Q: What does MS-PBEl give for Bi2O6Sr (P-31m) (at a pressure of 5 GPa)?
A: The hole effective mass mh* harmonically averaged over directions is 3.886 m_e.

Task: estimate the PBEsol result for In2Si2O7 (C2/m) (-4.5% biaxial strain in the (010) plane) (remark: doubtful).
Answer: hole effective mass mh* harmonically averaged over directions 2.035 m_e

Q: What does LAK give for ordered PbS0.4Se0.2Te0.4 (I4mm)?
A: The hole effective mass mh* harmonically averaged over directions is 0.381 m_e and the median optical transition energy is 3.087 eV.

Q: What does r2SCAN+D3(BJ) give for C6H6S6 (P2_1/c) (uniaxial [010] strain of +2.4%, laterally clamped) (remark: doubtful)?
A: The hole effective mass mh* harmonically averaged over directions is 3.661 m_e.

Task: estimate the r²SCAN result for CdO3Ti (P-1) (fixed CuTiO3 cell).
Answer: hole effective mass mh* harmonically averaged over directions 1.589 m_e

Q: What does PBEsol give for Cu2HgS2Te2Zr (C2) (remark: doubtful: the gap is so narrow that the bands may be inverted)?
A: The hole effective mass mh* harmonically averaged over directions is 0.529 m_e.

Q: What does r²SCAN give for C9Cl5N (P-1)?
A: The hole effective mass mh* harmonically averaged over directions is 2.824 m_e.

Task: estimate the WC result for Be3MgSe4 (P-43m).
Answer: hole effective mass mh* harmonically averaged over directions 0.427 m_e

Task: estimate the LDA result for RbLi2BrCl2 (Immm) (remark: doubtful).
Answer: hole effective mass mh* harmonically averaged over directions 1.004 m_e

Task: estimate the r²SCAN result for Ba4ISbTe2 (Cmme) (remark: doubtful).
Answer: hole effective mass mh* harmonically averaged over directions 0.461 m_e

Q: What does r²SCAN give for Mg5Pb3S8 (P3m1)?
A: The hole effective mass mh* harmonically averaged over directions is 2.806 m_e.

Q: What does GAM give for Br3KYb (Pm-3m) (under biaxial strain of +0.75% in the (111) plane) (remark: doubtful)?
A: The hole effective mass mh* harmonically averaged over directions is 1.489 m_e.